CoNiGe₂ in Pmn2₁ / DFT (r2SCAN) / modulus of rigidity 79 GPa / Young's modulus E 202 GPa
MgAg₆In in P4/mmm / DFT (r2SCAN) / average volume per atom 18 Å3/atom
NiAl₃Si₂O₁₀ in Pca2₁ / DFT (r2SCAN) / modulus of rigidity 78 GPa / Young's modulus E 202 GPa
Zn₇Ge(SH)₁₂Cl₄ in C2 / DD-r²SCANH with spin-orbit coupling / difference between the lowest direct and fundamental band gaps (E_dir − Eg) in DD-r2SCANH 0.01 eV